1. CdHg2Zn3Se6 (P3m1): Stillinger-Weber (force field) average volume per atom 25.2 Å^3/atom